Computed values

* tetragonal Y₂NbVO₈ [I4̄m2], -0.5% biaxial strain in the (110) plane: DFT-HSE06 lattice constant a 7.183 Å, lattice constant c 6.429 Å, density 4.503 g/cm³, mean distance to the nearest neighbour 1.853 Å, shortest distance from Nb to its first shell of neighbours 1.828 Å, longest distance from Nb to its first shell of neighbours 1.828 Å
* rhombohedral Y₂CoCuO₆ [R3̄]: DFT-r2SCAN lattice constant a 5.401 Å, lattice constant c 12.48 Å, density 6.261 g/cm³, mean distance to the nearest neighbour 1.968 Å
* baddeleyite-type TiO2 [P21/c], +3% uniaxial strain along [010]: DFT-HSE06 lattice constant a 4.758 Å, lattice constant b 4.998 Å, lattice constant c 4.980 Å, density 4.550 g/cm³, mean distance to the nearest neighbour 1.915 Å, shortest distance from O to its first shell of neighbours 1.880 Å [measured: unstrained TiO2 (akaogiite, P21/c): density = 4.72 g/cm³]
* trigonal Sc₆O [P3̄1m]: DFT-r2SCAN lattice constant a 5.712 Å, lattice constant c 5.227 Å, density 3.213 g/cm³, mean distance to the nearest neighbour 2.249 Å, shortest distance from O to its first shell of neighbours 2.249 Å, longest distance from O to its first shell of neighbours 2.249 Å
* tetragonal AgIn₂AsSe₂ [I4̄m2]: DFT-r2SCAN lattice constant a 4.274 Å, lattice constant c 18.56 Å, density 5.588 g/cm³, mean distance to the nearest neighbour 2.634 Å
* monoclinic RuIrCu₃Al₅ [Cm]: DFT-r2SCAN lattice constant a 11.70 Å, lattice constant b 4.076 Å, lattice constant c 7.063 Å, density 7.286 g/cm³, mean distance to the nearest neighbour 2.483 Å, β of the conventional cell 123.1 °
* Li3GaN2 [Ia-3]: DFT-r2SCAN lattice constant a 9.559 Å, density 3.607 g/cm³, mean distance to the nearest neighbour 2.016 Å, shortest distance from Li to its first shell of neighbours 2.060 Å, longest distance from Li to its first shell of neighbours 2.528 Å [measured: a = 9.605 Å, density = 3.35 g/cm³ (cubic, experimental, not X-ray density)]
* orthorhombic Ca₇In₃O₂ [Cmmm], at 1 GPa: DFT-r2SCAN lattice constant a 4.786 Å, lattice constant b 23.76 Å, lattice constant c 4.907 Å, density 3.909 g/cm³, mean distance to the nearest neighbour 2.596 Å, shortest distance from O to its first shell of neighbours 2.330 Å